First-principles data

At the LDA (SIESTA, unrelaxed, basis: double-ζ polarised, transmission mesh ang: 130) level, a Σ5(310) grain boundary in Mo with its tight atom taken out, in a 3-fold cell shows a specific resistance of 0.8269 fΩ m². According to LDA (CP2K, on a learned potential's structure), a (10-11) grain boundary in ruthenium with fluorine occupying interstitial position 3 has a specific resistance of 0.8795 fΩ m². At the LDA (CP2K, on a learned potential's structure) level, a (10-15)-plane grain boundary in elemental Ru shows a specific resistance of 0.6958 fΩ m². According to LDA (CP2K, unrelaxed, basis: double-ζ polarised), a (20-21) grain boundary in Ru with S for its tight atom has a specific resistance of 0.7162 fΩ m². At the r2SCAN (our DFT code) level, a Σ19(331) boundary in cobalt with boron replacing the host atom at the spacious site shows a specific resistance of 0.78 fΩ m². According to LDA (SIESTA, on a learned potential's structure, single-ζ), a (11-22) ruthenium grain boundary with carbon atoms occupying interstices 2 and 3 has a specific resistance of 0.5925 fΩ m². At the LDA (CP2K, unrelaxed, minimal basis) level, the Cu Σ13(510) GB with substitutional S at both the large-volume site and the small-volume site shows a specific resistance of 0.7742 fΩ m². According to r2SCAN (CP2K, on a learned potential's structure), a Σ13(510) W grain boundary with S at interstitial site 1 has a specific resistance of 1.132 fΩ m². According to LDA (CP2K, on a learned potential's structure), a Σ11(113) grain boundary in Ir with P for its roomy atom has a specific resistance of 1.236 fΩ m². At the LDA (CP2K, on a learned potential's structure) level, a 2-fold supercell of the molybdenum Σ3(112) grain boundary containing interstitial carbon at position 1 shows a specific resistance of 0.8027 fΩ m². At the LDA (CP2K, on a learned potential's structure) level, a Σ5(210) grain boundary in Rh with Si in hole 1 and its tight atom taken out shows a specific resistance of 0.7998 fΩ m². According to LDA (CP2K, on a learned potential's structure), a Σ17(530) grain boundary in Cu with C at interstitial site 2 and O at the tight substitutional site has a specific resistance of 0.7067 fΩ m². According to LDA (CP2K, unrelaxed, basis: double-ζ polarised), a (10-11) grain boundary in ruthenium with oxygen occupying interstitial position 1 has a specific resistance of 0.7078 fΩ m². At the LDA (SIESTA, on a learned potential's structure, single-ζ) level, the (110) twist grain boundary (Σ = 3) of Mo with S inserted interstitially in cavity 1 shows a specific resistance of 1.182 fΩ m². According to r2SCAN (CP2K, on a learned potential's structure), the P-decorated Σ11(113) boundary in Cu (interstitial position 1) has a specific resistance of 0.5529 fΩ m². At the LDA (CP2K, on a learned potential's structure) level, the Rh Σ11(113) grain boundary with H at interstitial sites 1 and 2 shows a specific resistance of 0.3394 fΩ m². According to LDA (SIESTA, on a learned potential's structure, single-ζ), a Σ3(112) Ir GB with Si inserted in cavity 1 has a specific resistance of 0.5848 fΩ m². According to r2SCAN (our DFT code, on a learned potential's structure), a Σ3(111) Rh GB with S inserted in cavity 1 has a specific resistance of 0.5278 fΩ m². At the r2SCAN (CP2K, on a learned potential's structure) level, the Σ19(116) GB of Cu with C_i (site 1) + C_i (site 2) + C_Cu (loose site) shows a specific resistance of 0.4343 fΩ m². According to LDA (CP2K, on a learned potential's structure), a Σ19(331) grain boundary in Ir with S in hole 1 has a specific resistance of 0.8878 fΩ m². According to LDA (CP2K, unrelaxed, minimal basis), the oxygen-decorated Σ17(530) boundary in copper (second structure, solute inserted in cavity 1) has a specific resistance of 0.4207 fΩ m². At the r2SCAN (our DFT code, on a learned potential's structure, transmission mesh ang: 180) level, the Mo Σ3(112) GB with interstitial C (site 3) and substitutional S (small-volume site) in a 2× supercell shows a specific resistance of 1.108 fΩ m². According to r2SCAN (CP2K, on a learned potential's structure), a Σ27(115) CSL boundary in rhodium with interstice 1 occupied by C, interstice 2 by F and the loose-site host atom replaced by another F has a specific resistance of 0.8631 fΩ m². According to LDA (SIESTA, on a learned potential's structure, single-ζ, transmission mesh ang: 180), a Σ11(113) GB in Cu with interstitial C at site 1 and substitutional C and S at the expanded and compressed sites, respectively (5× supercell) has a specific resistance of 0.6816 fΩ m². At the r2SCAN (our DFT code, on a learned potential's structure) level, a Σ = 17 (410) boundary in copper shows a specific resistance of 0.1299 fΩ m². At the r2SCAN (our DFT code, on a learned potential's structure) level, a Σ13(320) grain boundary in Cu with S in hole 1 and O for its roomy atom, in a 2-fold cell shows a specific resistance of 0.682 fΩ m². At the r2SCAN (our DFT code, on a learned potential's structure, lead ang: 30) level, a Σ13(510) W grain boundary with B at interstitial site 1 shows a specific resistance of 1.073 fΩ m². At the LDA (CP2K, unrelaxed, basis: double-ζ polarised) level, a Σ3(112) grain boundary in W with Si for its roomy atom shows a specific resistance of 1.285 fΩ m².